First-principles data

Q: What does DFT-HSE06 give for a sheet of Nb2S3Te (remark: doubtful)?
A: The work function is 6.01 eV.

Q: What does DFT-HSE06 give for Ca3MgC4N8 [R-3m, No. 166]?
A: The lowest optical phonon at the zone centre (negative if imaginary) is 111.9 cm⁻¹.

Task: estimate the PET-MAD-S 1.6 (machine-learned potential) result for CdMg5SSe5 [P3m1, No. 156].
Answer: lowest optical phonon at the zone centre (negative if imaginary) 30.99 cm⁻¹

Q: What does DFT-HSE06 give for FrAg2CuSe2 [C2/m, No. 12]?
A: The volume is 35.3 Å³ per atom.